Computed values

crystal	space group	method	volume [Å³/atom]
ScB3C3	P63/mcm	r²SCAN+rVV10	10.2